According to transition-state theory on HSE06-D3(BJ)//r2SCAN+rVV10, H2 adsorbed on a full inhibitor layer of aniline (bound by aniline + OH* → C6H6N* + H2O; 4.5 per nm²) on amorphous Al₂O₃ surface with an OH density of 7.2 nm⁻² (1.11 nm² cell, gas at 10 Pa) (remark: r2SCAN+rVV10 missed its lab check on layers' densities and losses; one patch of a glass that a learned potential made; the slab has a lower form) has a log10 of the equilibrium fractional coverage by the intact molecule at 250 °C, ignoring reactions of -8.9. At the r2SCAN+rVV10 level, wurtzite-structure AlN with an overall cation-site B fraction of 25% and the dopants placed only in every other basal plane (stress-free, Al36B12N48 cell) (remark: not checked against measurements) shows a lattice parameter a of 3.009 Å and a unit-cell edge c of 4.762 Å. At the r2SCAN+rVV10 level, polar orthorhombic (Pca21) Hf₀.₅Zr₀.₅O₂ with Ta on 6.25% of the cation sites and N on 3.12% of the anion sites (stress-free, one quasi-random Hf15Zr15Ta2O62N2 cell, uniform polarization reversal through the tetragonal structure) (remark: not checked against measurements) shows a ferroelectric switching energy barrier of 60.0 meV per formula unit, an energy difference between the reversed and initial states at fixed dopant positions of -1.1 meV per formula unit and a switched charge density along c divided by two (Ps) of 53.5 μC/cm². At the TASK on r2SCAN geometries level, SiGe (F-43m) with 6.25% of the Si atoms replaced by B (1.5×10²¹ cm⁻³) (ordered alloy, periodic array of neutral dopants, at the undoped r2SCAN lattice, no spin-orbit coupling) (remark: the same calculation in HSE06 missed its lab check) shows a calculated Δ(EC − EV) of the pristine host with the same density p of jellium-compensated holes of 0.035 eV, a hole optical mass in the jellium-doped pure host at equal carrier density of 0.322 m0 and a ħω_p (unscreened, undoped host with jellium background, equal hole density) of 2.50 eV. At the DFT-r2SCAN level, a Te–Cl defect pair (Te(Si)–Clᵢ) in Si (charge +1, C1 but nearly Cs symmetry, atom: the defect's Cl, with 1 Si and 1 Te as neighbours) (remark: may depend on the cell's size and k-points) shows a Si-Cl-Te angle of 146 degrees. According to rev-vdW-DF2, SiF₂I surface species on a Mo₅Si₃(110) slab with silicon termination has a shortest adsorbate-to-substrate Si–Mo bond distance of 2.46 Å, a d_min(Si_ads-Si_surf) of 2.92 Å, a shortest adsorbate-to-substrate I–Mo bond distance of 2.95 Å, a F–Si bond length in the adsorbate of 1.62 Å and a Si–I bond length in the adsorbate of 2.61 Å. At the DFT-r2SCAN level, Mo self-diffusion along the coincidence interface of Mo(110) with Ti(0001) (matched at 15:14 surface cells, rotated by 0.4°, Ti strained by 1.4% and -0.6%) (remark: this method missed its lab check; an idealized interface; metastable, as the host can rebuild around the defect) shows a migration activation energy of Mo monovacancies along [-111] of 1.30 eV and a migration activation energy of Mo monovacancies along [1-12] of 1.03 eV. At the r2SCAN on r2SCAN+rVV10 geometries level, an unsupported (100) nanosheet comprising 6 cationic layers of m-Hf₀.₅Zr₀.₅O₂ (P21/c) (Hf and Zr in alternate planes, with 1 HCl taken up on each face per 27 Å² cell) (remark: not checked against measurements) shows a surface energy σ (mean of both faces, relative to the crystal and free HCl at 0 K) of 0.70 J/m2, an E_rel w.r.t. monoclinic P21/c bulk and HCl(g) at 0 K of 198.8 meV per cation and an energy of adsorption on the initially bare film, per HCl (negative when energetically favoured) of -1.951 eV. According to RPBE on rescaled rev-vdW-DF2 geometries, inward diffusion of P at the Al-terminated γ-TiAl(110) surface (indices of the four-atom cell, 1.5 P atoms/nm², from its most stable site on the surface to that up to 2.15 Å deep) (remark: not checked against measurements; the saddle leads to a state with a displaced host atom) has a zero-point-exclusive overall barrier height of 2.06 eV. At the DFT-r2SCAN level, an O atom (bonded to 2 Ga and 2 Zn; 3.33 Å from the defect) at interstitial H (charge +1; as a hydroxyl; nearest metals Zn at 2.4 Å, Ga at 2.5 Å, Zn at 2.7 Å, Zn at 2.7 Å and Zn at 2.7 Å) in amorphous indium gallium zinc oxide with an atomic ratio of In:Ga:Zn = 1:1:4 (remark: not checked against measurements; a learned potential made the glass; includes a lasting rearrangement of the glass; without the cell's charged background, about 0.2 eV higher per unit of positive charge; with the core hole its sign may differ) shows an initial-state O 1s binding energy relative to the average for oxygen in the defect-free film of 0.85 eV and an initial-state O 1s core-level binding energy shift relative to the same atom in the defect-free structure of -0.12 eV. At the r2SCAN+rVV10 level, ZrCl₄ adsorbate on a bare m-HfO₂(-111) slab (coverage 0.76 per nm², intact) (remark: partly dissociated, with a bond stretched by over 18%) shows a q_ads (Bader, net) of -0.22 e and a VL shift upon adsorption of 0.79 eV. According to DFT (LDA), Y-doped wurtzite AlN with Y on 50% of cation sites (stress-free, one quasi-random Al24Y24N48 cell) (remark: not checked against measurements) has a lattice parameter a of 3.487 Å and a unit-cell edge c of 5.062 Å. At the DFT-r2SCAN level, C replacing O (CO) in rhombohedral Pb₂ZrTiO₆ [R3m] (on the 9b site with 1 Zr + 1 Ti + 1 Pb neighbours at a mean 2.19 Å) shows a nearest-neighbour C–O distance, charge state +6 of 1.28 Å, an off-center distance of the C dopant, charge state +6 of 2.14 Å, a nearest-neighbour C–Ti distance, charge state -2 of 1.97 Å and an off-center distance of the C dopant, charge state -2 of 0.08 Å. At the r2SCAN on r2SCAN+rVV10 geometries level, intact adsorbed HfCp(NMe2)3 on clean NiAl(110) surface (coverage 1.08 per nm²) shows a Φ (with adsorbate) of 3.04 eV. At the ωB97X-D3(BJ) level, gaseous WCl5(OiPr) (name: pentachloro(isopropoxo)tungsten) shows a zero-point energy EZP of 2.893 eV. According to r2SCAN-D4//ωB97X-D3(BJ), the electron-capture-induced dissociation of vapor-phase As(SiH₃) into SiH₃ and As⁻ (remark: not checked against measurements) has a thermochemical threshold at 0 K of 1.59 eV. According to TASK on r2SCAN geometries, Ge (Fd-3m) with B on 1.56% of the Ge sites (6.8×10²⁰ cm⁻³) (periodic array of neutral dopants, at the undoped r2SCAN lattice, no spin-orbit coupling, conduction band edge taken at L) (remark: not checked against measurements) has a Fermi energy below the valence band edge for jellium doping of the pure host to the same hole density of 0.360 eV. At the transition-state theory on ωB97M-V//r2SCAN+rVV10 level, the reaction O-H* + HfI4 → O-HfI3* + HI on hydroxylated m-ZrO₂(-111) with 4.5 bridging OH/nm² (1.33 nm² cell, gas at 10 Pa) (remark: r2SCAN+rVV10 missed its lab check on sticking probabilities; a lower path may exist; other bonds change too) shows a log10 kr (reverse reaction, kr in s⁻¹) at 250 °C of 12.5 and a log10 of the reactive sticking coefficient at 250 °C of 0.0. According to PBE0-D3(BJ), gaseous Nb(NtBu)Br3 has a permanent dipole moment of 2.95 D, an E(HOMO) of -7.91 eV, a calculated E_gap (HOMO-LUMO) of 5.27 eV, an E_ZPE of 339.7 kJ/mol, a molar entropy under standard conditions of pressure, 298 K of 498 J/(mol K) and a harmonic frequency of the strongest IR band of 1308 cm-1. At the r2SCAN with half a core hole level, an O atom (neighbours In at 2.04 Å (which has 5 O), In at 2.07 Å (6 O), In at 2.14 Å (6 O), In at 2.45 Å (7 O)) in amorphous In-Ga-Zn oxide (In:Ga:Zn = 10:1:1) (defect-free, quenched sample 4, rearranged to a lower form, 1 eV broadening, energy scale calibrated to ZnO's measured peak) (remark: not checked against measurements; a learned potential made the glass) shows an O K-edge absorption cross section at the 1st of 3 peaks of 1.14 Mb, an O K-edge XAS peak cross-section (peak 2 of 3) of 0.96 Mb and an O K-edge absorption cross section at the 3rd of 3 peaks of 0.42 Mb. According to DFT-r2SCAN, an In atom (with a share of the trapped electrons; neighbours O at 2.13, 2.26, 2.32, 2.33 and 2.60 Å; nearest metal In at 2.93 Å; 2.01 Å from the defect) at an O vacancy holding one H (charge -1; as H on metal; the missing O was bonded to 2 In, 1 Ga and 1 Zn; nearest metals In at 1.6 Å, In at 2.0 Å, Zn at 2.2 Å, Ga at 3.3 Å and Ga at 3.4 Å) in amorphous InGaZnO4 (remark: such values missed their lab check, which had only other elements; a learned potential made the glass; metals trap two of the electrons, and in HSE06 such forms are almost never as stable as charge +1) has a ¹¹⁵In NMR quadrupolar coupling parameter C_Q of -271 MHz and an asymmetry ηQ of the quadrupole coupling tensor of 0.82. At the ωB97X-D3(BJ) level, gaseous AlH2(SH)⁻ (doublet, anion of: dihydrido(sulfanyl)aluminium) shows a q_Hirshfeld(Al) of -0.14 e, a q_Hirshfeld of each terminal H on the central Al of -0.24 e, a Hirshfeld charge of the sulfanyl group of -0.39 e, a net Hirshfeld spin population at the Al site of 0.81, a spin population (Hirshfeld) of each terminal hydrogen attached to the central aluminum of 0.06 and a Hirshfeld spin population on the sulfanyl ligand of 0.09. At the ωB97X-D3(BJ) level, gaseous SiHMeCl (name: chlorohydrido(methyl)silicon) shows a Si–H distance (center to ligand) of 1.489 Å, a distance between Si and C of 1.869 Å, a distance between Si and Cl of 2.063 Å, a C-Si-Cl bond angle of 109 degrees, a C-Si-H bond angle of 112 degrees and a Cl-Si-H bond angle of 107 degrees. At the r2SCAN on r2SCAN+rVV10 geometries level, reacted Si2Cl6 (split into Cl4Si2 (on Ni and Si) and 2 × Cl (on Si)) on clean (010)-oriented NiSi surface (Pnma convention, b shorter than a and c) (coverage 0.89 per nm²) (remark: the thin slab distorts; the surface is metastable, as it has a lower form; other products may be lower) shows a Φ (with adsorbate) of 5.09 eV. At the DFT-r2SCAN level, cubic LiPdIn₂ [Fm-3m] (remark: not checked against measurements) shows an areal ballistic conductance for transport normal to the (001) plane of 0.604 ×10¹⁵ S/m², an areal ballistic conductance for transport normal to the (110) plane of 0.614 ×10¹⁵ S/m², an areal ballistic conductance for transport normal to the (111) plane of 0.640 ×10¹⁵ S/m² and a ballistic conductance per area, mean over all planes of 0.620 ×10¹⁵ S/m². At the optB88-vdW//r2SCAN+rVV10 level, MoCl5 adsorbed on a full inhibitor layer of butylphosphonic acid (bound by BuPO3H2 + OH* → PC4H10O3* + H2O; 1.4 per nm²), less one molecule per cell, on W native oxide, modeled as a-WO₃ with 4.1 OH/nm² (1.46 nm² cell) (remark: not checked against measurements; one patch of a glass that a learned potential made) shows an E_ads of the molecule (negative = bound) of -1.02 eV. According to HSE06 ΔSCF on r2SCAN+rVV10 geometries, an F atom (in C4F6; bonded to C; F-C 1.37 Å; one of 3 alike) of reacted hexafluorobutadiene (turned into C5H3F6 (with CH3 from the slab, on Si)) on α-cristobalite SiO2(101) with 4.9 Si-CH3 per nm² (coverage 0.61 per nm²) (remark: not checked against measurements; other products may be lower) has a ΔEb(F 1s) relative to the C-bound F site in an isolated C₄F₆ molecule (1.31 Å from its non-H neighbor) of -2.79 eV. According to LAK on r2SCAN geometries, an O atom (bonded to 3 In; 3.63 Å from the defect) at an O vacancy holding one H (charge -1; as H on metal; the missing O was bonded to 3 In and 1 Ga; nearest metals In at 2.0 Å, Ga at 2.1 Å, In at 2.5 Å, In at 3.3 Å and In at 3.6 Å) in amorphous indium-gallium oxide (3:1 In:Ga) (remark: such values missed their lab check; a learned potential made the glass; it may ionize in a larger cell; metals trap two of the electrons, and in HSE06 such forms are almost never as stable as charge +1; includes a lasting rearrangement of the glass) has a ¹⁷O quadrupole coupling constant (C_Q) of 4.61 MHz. According to DFT-HSE06, an Al–O defect pair (Al(Si)–Oᵢ) in beta-Si₃N₄ (charge +1, spin 1, about C1 symmetry, nucleus: N with 2 Si at 1.73 to 1.75 Å and 1 Al at 1.83 Å, 3.0 Å from the atom with the most spin) has a nitrogen-14 hyperfine interaction tensor eigenvalue closest to zero of -1.77 MHz, a nitrogen-14 hyperfine interaction tensor eigenvalue with the middle absolute value of -2.53 MHz, a ¹⁴N hyperfine A-tensor eigenvalue with the largest absolute value of 32.0 MHz and a core-polarization contribution to the ¹⁴N isotropic hyperfine coupling constant of -11.6 MHz. At the binary-encounter-Bethe (BEB) theory on Hartree-Fock orbitals with an ωB97M-V threshold level, gaseous BF3 (name: boron trifluoride) (remark: not checked against measurements; its ionization threshold is unsure) shows a k_ion (Maxwellian electrons, kBT = 2 eV) of 3.1e-18 m³/s, a k_ion (Maxwellian electrons, kBT = 3 eV) of 7.6e-17 m³/s, a k_ion (Maxwellian electrons, kBT = 5 eV) of 1.2e-15 m³/s and a k_ion (Maxwellian electrons, kBT = 10 eV) of 1.3e-14 m³/s. According to HSE06 band edges on the r2SCAN+rVV10 line-up, a shorted capacitor of tetragonal (P4mm) BaTiO3 (001) between RuO2-ended SrRuO3(001) electrodes (17 cation planes thick, ending in BaO, at -1% biaxial strain, cubic perovskite SrRuO3 strained to fit the film, abrupt single-domain model) (remark: this method missed its lab check; sensitive to spin; a band edge is near the Fermi level in r2SCAN+rVV10, so carriers may spill into the film) has an n-type SBH (polarization away from the interface) of 1.58 eV, an electron Schottky barrier height with polarization pointing toward the interface of 0.59 eV, a hole barrier Φh at the interface with negative bound polarization charge of 1.78 eV and a hole barrier Φh at the interface with positive bound polarization charge of 2.76 eV. According to ωB97M-V//ωB97X-D3(BJ), the reaction SiHFCl(g) + e⁻ → SiHCl⁺(g) + F⁻(g) + e⁻ (remark: not checked against measurements) has a thermochemical threshold at 0 K of 10.77 eV.